With harmonic transition-state theory on RPBE//rev-vdW-DF2, we obtain for the reaction C6H6* → CHCHCHCHCHCH* on Al-terminated γ-TiAl(110) a log10 k$_r$ (s⁻¹) for the reverse reaction at 300 °C of 4.5 and a log10 of the reaction probability per gas-surface collision at 300 °C of -24.2.

Calculations on the gas-phase reaction LaCp2(OiPr) → LaCp2 + OiPr with a collision-limit estimate on ωB97M-V//PBE0-D3(BJ) (remark: not checked against measurements) yield a log10 of an upper bound on the high-pressure rate constant in s⁻¹ at 200 °C of -35.8, a log10 of an upper bound on the high-pressure rate constant in s⁻¹ at 300 °C of -26.4 and a log10 of an upper bound on the high-pressure rate constant in s⁻¹ at 400 °C of -19.8.